Relaxed structures from a DFT study of SiH3 adsorbed on Ru/Si-terminated CsCl-type RuSi(110) precovered with 7.2 Cl per nm²

They can include metastable forms and reference structures, such as a clean host or a free molecule. Learned potentials proposed many of the starting structures, and made any amorphous part.

A slab (Cl7H3Ru32Si33), relaxed in rev-vdW-DF2 with the first 32 atoms held:
75
Lattice="10.1525 0 0 -3.3842 9.5719 0 0 0 22.5" pbc="T T F"
Ru 0.846 1.196 6
Si 3.384 1.196 6
Ru 5.922 1.196 6
Si 8.46 1.196 6
Si 0 3.59 6
Ru 2.538 3.59 6
Si 5.076 3.59 6
Ru 7.614 3.59 6
Ru -0.846 5.982 6
Si 1.692 5.982 6
Ru 4.23 5.982 6
Si 6.768 5.982 6
Si -1.692 8.375 6
Ru 0.846 8.375 6
Si 3.384 8.375 6
Ru 5.922 8.375 6
Si 0 0 8.072
Ru 2.538 0 8.072
Si 5.076 0 8.072
Ru 7.614 0 8.072
Ru -0.846 2.393 8.072
Si 1.692 2.393 8.072
Ru 4.23 2.393 8.072
Si 6.768 2.393 8.072
Si -1.692 4.786 8.072
Ru 0.846 4.786 8.072
Si 3.384 4.786 8.072
Ru 5.922 4.786 8.072
Ru -2.538 7.179 8.072
Si 0 7.179 8.072
Ru 2.538 7.179 8.072
Si 5.076 7.179 8.072
Ru 0.825 8.364 10.043
Ru 5.913 8.388 10.033
Ru 0.871 1.199 10.084
Ru 5.928 1.236 10.074
Ru 2.581 3.567 10.132
Ru 7.597 3.619 10.138
Ru -0.849 5.975 10.086
Ru 4.244 5.978 10.108
Si 6.745 5.976 10.093
Si 3.38 1.103 10.213
Si 8.478 1.207 10.174
Si 0.05 3.589 10.17
Si 5.071 3.559 10.207
Si 1.688 6.042 10.169
Si -1.727 8.328 10.155
Si 3.377 8.439 10.203
Ru 7.755 0.031 12.13
Ru -0.79 2.453 12.109
Si -1.616 4.728 12.12
Ru 0.912 4.864 12.11
Si 3.32 4.895 12.104
Ru 7.424 7.039 12.066
Ru 2.534 7.348 12.13
Ru -0.962 9.379 12.158
Ru 4.223 2.155 12.278
Si 6.711 2.27 12.293
Si 1.727 2.381 12.322
Ru 5.717 4.681 12.3
Si 6.734 9.469 12.289
Si 0.07 7.205 12.397
Si 5.004 7.158 12.441
Si 1.42 9.423 12.98
H 3.981 2.095 13.955
Cl 7.445 5.255 14.108
Si 4.507 3.71 14.2
Cl 7.494 1.384 14.318
Cl 0.667 2.655 14.326
Cl -2.286 9.134 14.321
Cl 0.337 6.133 14.379
Cl 3.938 7.164 14.426
H 3.267 4.263 14.827
Cl 1.335 9.336 15.09
H 5.482 3.441 15.3

A slab (Cl7H3Ru32Si33), relaxed in rev-vdW-DF2 with the first 32 atoms held:
75
Lattice="10.1525 0 0 -3.3842 9.5719 0 0 0 22.5" pbc="T T F"
Ru 0.846 1.196 6
Si 3.384 1.196 6
Ru 5.922 1.196 6
Si 8.46 1.196 6
Si 0 3.59 6
Ru 2.538 3.59 6
Si 5.076 3.59 6
Ru 7.614 3.59 6
Ru -0.846 5.982 6
Si 1.692 5.982 6
Ru 4.23 5.982 6
Si 6.768 5.982 6
Si -1.692 8.375 6
Ru 0.846 8.375 6
Si 3.384 8.375 6
Ru 5.922 8.375 6
Si 0 0 8.072
Ru 2.538 0 8.072
Si 5.076 0 8.072
Ru 7.614 0 8.072
Ru -0.846 2.393 8.072
Si 1.692 2.393 8.072
Ru 4.23 2.393 8.072
Si 6.768 2.393 8.072
Si -1.692 4.786 8.072
Ru 0.846 4.786 8.072
Si 3.384 4.786 8.072
Ru 5.922 4.786 8.072
Ru -2.538 7.179 8.072
Si 0 7.179 8.072
Ru 2.538 7.179 8.072
Si 5.076 7.179 8.072
Ru 2.511 3.589 10.031
Ru 0.827 1.188 10.07
Si 3.393 1.227 10.134
Ru 5.922 1.169 10.102
Ru 7.597 3.556 10.051
Ru -0.857 6.023 10.057
Ru 4.255 5.984 10.088
Ru 5.91 8.366 10.117
Si 8.479 1.197 10.152
Si -0.044 3.64 10.202
Si 5.072 3.634 10.205
Si 1.716 5.939 10.215
Si 6.832 5.945 10.243
Ru 0.934 8.287 10.206
Si 3.386 8.331 10.232
Si -1.702 8.395 10.191
Ru 2.564 0.069 12.063
Ru 9.296 2.38 12.127
Si 1.709 2.459 12.057
Ru 4.148 2.512 12.106
Ru 0.766 4.828 12.144
Si 5.141 7.064 12.092
Si 5.078 0.137 12.218
Ru 7.559 0.054 12.216
Si 6.816 2.414 12.151
Ru 6.076 4.722 12.211
Si -0.09 7.159 12.248
Ru -2.535 7.272 12.239
Si 0.011 0.046 12.42
Ru 2.738 7.028 12.39
Si -1.661 4.722 12.923
Si 3.456 4.74 13.08
H 7.585 0.247 13.921
Cl 4.376 1.137 14.248
Cl 0.943 7.353 14.211
Si 3.96 8.151 14.226
Cl -0.017 1.277 14.342
Cl 1.845 4.265 14.539
Cl 5.15 4.81 14.571
Cl -2.375 7.611 14.586
H 5.255 7.675 14.789
Cl -1.566 4.449 15.006
H 3.048 8.43 15.375

A slab (Cl7H3Ru32Si33), relaxed in rev-vdW-DF2 with the first 32 atoms held:
75
Lattice="10.1525 0 0 -3.3842 9.5719 0 0 0 22.5" pbc="T T F"
Ru 0.846 1.196 6
Si 3.384 1.196 6
Ru 5.922 1.196 6
Si 8.46 1.196 6
Si 0 3.59 6
Ru 2.538 3.59 6
Si 5.076 3.59 6
Ru 7.614 3.59 6
Ru -0.846 5.982 6
Si 1.692 5.982 6
Ru 4.23 5.982 6
Si 6.768 5.982 6
Si -1.692 8.375 6
Ru 0.846 8.375 6
Si 3.384 8.375 6
Ru 5.922 8.375 6
Si 0 0 8.072
Ru 2.538 0 8.072
Si 5.076 0 8.072
Ru 7.614 0 8.072
Ru -0.846 2.393 8.072
Si 1.692 2.393 8.072
Ru 4.23 2.393 8.072
Si 6.768 2.393 8.072
Si -1.692 4.786 8.072
Ru 0.846 4.786 8.072
Si 3.384 4.786 8.072
Ru 5.922 4.786 8.072
Ru -2.538 7.179 8.072
Si 0 7.179 8.072
Ru 2.538 7.179 8.072
Si 5.076 7.179 8.072
Ru 2.567 3.574 10.029
Ru 4.209 5.986 10.043
Ru 0.856 8.357 10.046
Ru 0.839 1.194 10.069
Ru 5.97 1.192 10.086
Si 0.045 3.562 10.145
Ru -0.857 5.984 10.128
Si -1.676 8.387 10.135
Ru 5.893 8.418 10.09
Si 3.408 1.204 10.236
Si 8.471 1.193 10.198
Si 5.057 3.596 10.152
Ru 7.665 3.57 10.182
Si 1.7 5.951 10.164
Si 6.682 6.053 10.202
Si 3.357 8.339 10.243
Si 0.058 0.02 12.105
Ru 0.867 4.625 12.072
Ru 5.798 4.828 12.118
Si 8.253 4.942 12.101
Ru -2.555 7.293 12.132
Ru -0.81 9.56 12.117
Si 6.742 2.308 12.185
Ru 4.24 2.455 12.151
Ru 2.431 7.124 12.174
Si 0.041 7.197 12.207
Ru -0.787 2.255 12.292
Si 3.313 4.796 12.281
Ru 4.148 9.522 12.315
Si 1.755 2.299 12.846
Si 1.677 9.543 12.819
Si 5.194 7.185 12.887
Cl -0.982 4.163 13.998
H 4.077 9.43 14.008
Si 8.821 0.904 14.241
Cl 5.848 3.259 14.179
Cl -1.125 7.426 14.224
Cl 2.463 5.776 14.332
Cl 4.802 0.027 14.923
H 9.825 0.022 14.901
Cl 1.822 2.281 14.974
Cl 5.378 6.985 14.993
H 8.164 1.74 15.29

A slab (Cl7H3Ru32Si33), relaxed in rev-vdW-DF2 with the first 32 atoms held:
75
Lattice="10.1525 0 0 -3.3842 9.5719 0 0 0 22.5" pbc="T T F"
Ru 0.846 1.196 6
Si 3.384 1.196 6
Ru 5.922 1.196 6
Si 8.46 1.196 6
Si 0 3.59 6
Ru 2.538 3.59 6
Si 5.076 3.59 6
Ru 7.614 3.59 6
Ru -0.846 5.982 6
Si 1.692 5.982 6
Ru 4.23 5.982 6
Si 6.768 5.982 6
Si -1.692 8.375 6
Ru 0.846 8.375 6
Si 3.384 8.375 6
Ru 5.922 8.375 6
Si 0 0 8.072
Ru 2.538 0 8.072
Si 5.076 0 8.072
Ru 7.614 0 8.072
Ru -0.846 2.393 8.072
Si 1.692 2.393 8.072
Ru 4.23 2.393 8.072
Si 6.768 2.393 8.072
Si -1.692 4.786 8.072
Ru 0.846 4.786 8.072
Si 3.384 4.786 8.072
Ru 5.922 4.786 8.072
Ru -2.538 7.179 8.072
Si 0 7.179 8.072
Ru 2.538 7.179 8.072
Si 5.076 7.179 8.072
Ru 0.825 1.186 10.046
Ru 2.562 3.605 10.049
Ru -0.875 5.972 10.034
Ru 5.946 1.171 10.122
Ru 7.594 3.596 10.103
Si 1.658 6.007 10.115
Ru 4.216 5.978 10.147
Ru 0.882 8.378 10.067
Ru 5.894 8.387 10.124
Si 3.346 1.197 10.174
Si 8.503 1.249 10.181
Si 0.045 3.621 10.19
Si 5.083 3.564 10.19
Si 6.8 5.976 10.219
Si -1.671 8.346 10.175
Si 3.377 8.381 10.211
Ru 4.135 2.351 12.128
Si 6.777 2.404 12.123
Ru -0.704 2.481 12.146
Ru 0.873 4.976 12.087
Si 5.122 7.166 12.106
Ru -0.855 9.523 12.093
Ru 7.655 0.084 12.232
Si 3.428 4.616 12.194
Ru 5.92 4.76 12.211
Ru -2.48 7.184 12.161
Si -0.014 0.099 12.334
Ru 2.564 7.303 12.3
Si 1.649 9.562 12.369
Si -1.639 4.872 12.469
Si 1.707 2.37 12.744
Si -0.014 7.228 12.79
H 7.746 0.256 13.957
Cl 2.499 5.475 14.111
Si 3.657 8.316 14.249
Cl 4.734 1.226 14.306
Cl -2.88 8.635 14.278
Cl -1.28 3.672 14.351
Cl 5.783 4.797 14.57
H 4.738 7.474 14.844
Cl 1.695 2.297 14.861
Cl -0.008 7.324 14.916
H 2.746 8.728 15.351

A slab (Cl7H3Ru32Si33), relaxed in rev-vdW-DF2 with the first 32 atoms held:
75
Lattice="10.1525 0 0 -3.3842 9.5719 0 0 0 22.5" pbc="T T F"
Ru 0.846 1.196 6
Si 3.384 1.196 6
Ru 5.922 1.196 6
Si 8.46 1.196 6
Si 0 3.59 6
Ru 2.538 3.59 6
Si 5.076 3.59 6
Ru 7.614 3.59 6
Ru -0.846 5.982 6
Si 1.692 5.982 6
Ru 4.23 5.982 6
Si 6.768 5.982 6
Si -1.692 8.375 6
Ru 0.846 8.375 6
Si 3.384 8.375 6
Ru 5.922 8.375 6
Si 0 0 8.072
Ru 2.538 0 8.072
Si 5.076 0 8.072
Ru 7.614 0 8.072
Ru -0.846 2.393 8.072
Si 1.692 2.393 8.072
Ru 4.23 2.393 8.072
Si 6.768 2.393 8.072
Si -1.692 4.786 8.072
Ru 0.846 4.786 8.072
Si 3.384 4.786 8.072
Ru 5.922 4.786 8.072
Ru -2.538 7.179 8.072
Si 0 7.179 8.072
Ru 2.538 7.179 8.072
Si 5.076 7.179 8.072
Ru 0.851 1.175 10.039
Ru 2.561 3.608 10.033
Ru 5.944 1.231 10.069
Si 5.052 3.563 10.12
Ru 7.654 3.626 10.084
Ru -0.85 6.035 10.101
Ru 4.25 6.004 10.074
Ru 0.863 8.416 10.077
Ru 5.942 8.366 10.102
Si 3.311 1.145 10.206
Si 8.497 1.185 10.191
Si 0.046 3.573 10.192
Si 1.681 6.009 10.162
Si 6.777 6.001 10.19
Si 3.401 8.412 10.205
Si -1.706 8.38 10.255
Ru -0.732 2.398 12.102
Si 6.761 2.356 12.099
Ru 5.83 4.65 12.108
Ru 0.924 4.784 12.112
Si 3.334 4.751 12.084
Ru 2.522 7.253 12.088
Ru 7.598 0.089 12.173
Ru 4.142 2.351 12.15
Ru -0.893 9.555 12.23
Ru 7.554 7.099 12.259
Si 8.317 4.685 12.402
Si 5.013 7.017 12.424
Si -0.044 7.09 12.355
Si 0.002 0.018 12.491
Si 1.645 9.553 12.52
Si 1.681 2.352 12.895
H 4.264 2.328 13.88
Si 5.185 3.683 14.225
Cl 8.7 3.546 14.299
Cl 0.528 6.026 14.287
Cl 3.766 7.025 14.336
Cl 8.913 0.13 14.376
Cl 0.48 9.343 14.465
Cl 7.503 7.007 14.623
Cl 1.643 2.427 15.002
H 6.126 2.923 15.099
H 4.183 4.341 15.11

A slab (Cl7Ru32Si32), relaxed in rev-vdW-DF2 with the first 32 atoms held:
71
Lattice="10.1525 0 0 -3.3842 9.5719 0 0 0 22.5" pbc="T T F"
Ru 0.846 1.196 6
Si 3.384 1.196 6
Ru 5.922 1.196 6
Si 8.46 1.196 6
Si 0 3.59 6
Ru 2.538 3.59 6
Si 5.076 3.59 6
Ru 7.614 3.59 6
Ru -0.846 5.982 6
Si 1.692 5.982 6
Ru 4.23 5.982 6
Si 6.768 5.982 6
Si -1.692 8.375 6
Ru 0.846 8.375 6
Si 3.384 8.375 6
Ru 5.922 8.375 6
Si 0 0 8.072
Ru 2.538 0 8.072
Si 5.076 0 8.072
Ru 7.614 0 8.072
Ru -0.846 2.393 8.072
Si 1.692 2.393 8.072
Ru 4.23 2.393 8.072
Si 6.768 2.393 8.072
Si -1.692 4.786 8.072
Ru 0.846 4.786 8.072
Si 3.384 4.786 8.072
Ru 5.922 4.786 8.072
Ru -2.538 7.179 8.072
Si 0 7.179 8.072
Ru 2.538 7.179 8.072
Si 5.076 7.179 8.072
Ru 0.835 1.162 10.044
Ru 2.551 3.58 10.028
Ru 0.853 8.35 10.046
Ru 5.946 1.217 10.06
Ru 7.617 3.599 10.131
Ru -0.859 5.974 10.086
Ru 4.227 5.988 10.062
Si -1.67 8.389 10.142
Ru 5.904 8.364 10.112
Si 3.405 1.214 10.238
Si 8.46 1.184 10.208
Si 0.03 3.548 10.165
Si 5.057 3.607 10.166
Si 1.71 5.962 10.175
Si 6.736 6.01 10.201
Si 3.355 8.39 10.22
Ru -0.743 2.381 12.14
Ru 0.839 4.702 12.078
Ru 5.828 4.817 12.145
Ru 2.488 7.17 12.149
Ru -2.499 7.286 12.121
Ru -0.81 9.564 12.117
Si 0.012 0.087 12.155
Si 6.792 2.306 12.222
Ru 4.241 2.482 12.156
Si 8.337 4.878 12.158
Si 0.069 7.183 12.226
Ru 4.137 9.571 12.181
Si 3.303 4.813 12.382
Si 5.161 7.223 12.407
Si 5.075 0.029 12.803
Si 1.77 2.332 12.79
Cl -0.942 4.101 14.123
Cl 5.836 3.308 14.203
Cl -1.146 7.537 14.238
Cl 2.837 5.812 14.384
Cl 4.885 8.491 14.357
Cl 4.908 0.045 14.906
Cl 1.785 2.231 14.904
